Computed values

Within r²SCAN+rVV10, a Ti atom (in C9H21O3Ti; bonded to 3 O, and to 3 O of the surface) of the adsorbed product of the step O-H* + Ti(OiPr)4 → O-Ti(OiPr)3* + iPrOH on hydroxylated monoclinic ZrO2(001), with 7.5 bridging OH per nm² (coverage 0.93 per nm²) (remark: the product may have lower forms) is found to have a shortest bond length Ti-O of 1.82 Å, a longest bond length Ti-O of 1.94 Å, a shortest bond length Ti-O (to the surface) of 1.98 Å, a longest bond length Ti-O (to the surface) of 2.17 Å and a height above the adsorbate-free surface's top heavy atom of 0.9 Å.

A Ti atom (bonded to 4 O, and to Rh of the surface) of intact adsorbed Ti(OMe)4 on pristine Rh(111) (coverage 1.01 per nm²) was studied in r²SCAN+rVV10, where its shortest bond length Ti-O equals 1.81 Å, its longest bond length Ti-O equals 2.01 Å, its bond length Ti-Rh (to the surface) equals 2.37 Å and its height above the adsorbate-free surface's top heavy atom equals 2.2 Å.